DFT results

Cr$_{6}$Al$_{2}$GaB$_{6}$ (C2/m, #12), +3% biaxial strain in the (100) plane, other dimensions held by r²SCAN -> average DOS within approximately ±0.4 eV of the Fermi level 0.638 states/eV per atom, elastic strain energy 28.91 meV atom⁻¹, average in-plane stress (tensile positive) 15.37 GPa